First-principles data

* CBr2Se4 [Pna21], +1.5% strain along the [010] axis, no transverse cell relaxation: DSH calculated Eg (direct) 3.172 eV
* Cs2Li2NiPdSe4 [Pmm2]: MGGAC calculated Eg (direct) 1.407 eV
* CS2 [Pa-3], 1.5 GPa: r2SCAN0 calculated Eg (direct) 4.824 eV
* Si2C3 [C2/m], under uniaxial strain of -1% in the [100] direction: GFN1-xTB (tight binding) calculated Eg (direct) 1.520 eV
* SrMg4O5 [C2/m], +1.5% biaxial strain in the (001) plane: PBEsol calculated Eg (direct) 3.446 eV
* vacancy-ordered double perovskite Rb2SeBr6, under uniaxial strain of +2.4% in the [111] direction: LAK calculated Eg (direct) 2.437 eV
* W2Se3Te [P3m1]: LDA calculated Eg (direct) 1.083 eV
* In2AlP2As [Cm]: N12-SX calculated Eg (direct) 1.883 eV
* CN [Pnnm], 4 GPa: HSE06 calculated Eg (direct) 6.181 eV, direction-averaged hole mass mh (harmonic mean) 0.610 m_e
* KLiCrO4 [I-4], -1% biaxial strain in the (001) plane: HSE06 calculated Eg (direct) 4.667 eV, direction-averaged hole mass mh (harmonic mean) 5.276 m_e, strain-induced change in total energy 0.486 meV/atom, avg. in-plane stress (+ = tension) -0.352 GPa
* CePtSi [P63/mmc]: SCAN0 calculated Eg (direct) 1.106 eV
* SnGeS3, freestanding sheet, biaxial in-plane strain ε = +3%: SCAN calculated Eg (direct) 2.215 eV